* P on Si's site with added H near the SiO2/Si(001) interface, model 3, 3.4 angstroms inside the silicon from interface 1: TASK (remark: one site in one model; one charge is only metastable; the same calculation in HSE06 missed its lab check) E_t − E_v (+2/0), Si -0.04 eV, E_t − E_v (+1/0), Si -0.18 eV
* O interstitial near the interfaces of a Hf0.5Zr0.5O2/SiO2/Si(001) gate stack, 0.6 Å into Si from interface 1, upper Si(001)/SiO2 interface, 2 Si bonds at q = 0, 2 Si bonds at q = -2: HSE06 (remark: one site in one model; one charge is only metastable; its rebonding leaves an atom further out short of a bond; the defect moves or rebonds away from this site; not converged with the cell's size; its depth differs with its charge; this method missed its lab check) E_t − E_v (0/-2), Si 1.33 eV, E_C − E_t (0/-2, Si) -0.20 eV, E_t − E_v (0/-2), a-SiO2 5.19 eV, thermodynamic transition level (0/-2), energy below the conduction band minimum of amorphous SiO2 2.28 eV, E_t − E_v (0/-2), a-Hf0.5Zr0.5O2 4.43 eV, thermodynamic transition level (0/-2), energy below the conduction band minimum of amorphous Hf0.5Zr0.5O2 0.88 eV
* O interstitial near the interfaces of a ZrO2/SiO2/Si(001) gate stack, SiO2/Si(001) interface 1 (upper Si face), 0.9 Å into the a-SiO2, bound to 2 Si in the +1 charge state and 2 Si in the -2 state: HSE06 (remark: one site in one model; one charge is only metastable; its rebonding leaves an atom further out short of a bond; the defect moves or rebonds away from this site; not converged with the cell's size; its depth differs with its charge; this method missed its lab check) E_t − E_v (+1/-2), Si -0.16 eV, E_C − E_t (+1/-2, Si) 1.28 eV, E_t − E_v (+1/-2), a-SiO2 3.74 eV, thermodynamic transition level (+1/-2), energy below the conduction band minimum of amorphous SiO2 3.73 eV, E_t − E_v (+1/-2), a-ZrO2 2.93 eV, thermodynamic transition level (+1/-2), energy below the conduction band minimum of amorphous ZrO2 2.13 eV
* near-interface V_O–H complex for HfO2/SiO2 on Si(001) in model 2, 0.0 Å beneath the top (001) surface of Si in contact with SiO2, interface 1: TASK (remark: one site in one model; a metastable level in HSE06; the same calculation in HSE06 missed its lab check) E_t − E_v (+1/0), Si 0.84 eV, E_t − E_v (0/-1), Si 0.33 eV
* Hf on Si's site near the interface of HfO2 on Si(001), 1.3 Å into the Si from interface 2, the lower (001) face of Si against HfO2, at a site bonded to 4 Si: HSE06 (remark: one site in one model; a metastable level; includes a wider rearrangement of the stack; its depth differs with its charge) E_t − E_v (+1/0), Si 0.04 eV, E_C − E_t (+1/0, Si) 1.09 eV, E_t − E_v (+1/0), a-HfO2 2.89 eV, thermodynamic transition level (+1/0), energy below the conduction band minimum of amorphous HfO2 2.66 eV
* interstitial F near the interface of Si4O5N2 on Si(001), 0.6 Å into the amorphous Si4O5N2 from interface 2, bonded to 1 Si at charge +1, bonded to 1 Si at charge -1: TASK (remark: one site in one model; one charge is only metastable; includes a wider rearrangement of the stack; its rebonding leaves an atom further out short of a bond; the defect moves or rebonds away from this site; the same calculation in HSE06 missed its lab check) E_t − E_v (0/-1), Si 1.04 eV
* Si monovacancy near the interface between Si3N4 and Si(001), d = 3.8 Å into Si from interface 1, 4 bonded Si neighbours: HISS (remark: one site in one model; a metastable level in HSE06; the defect moves or rebonds away from this site; includes a wider rearrangement of the stack; the carrier is trapped on other atoms nearby; not converged with the cell's size; the same calculation in HSE06 missed its lab check) E_t − E_v (+1/0), Si 0.04 eV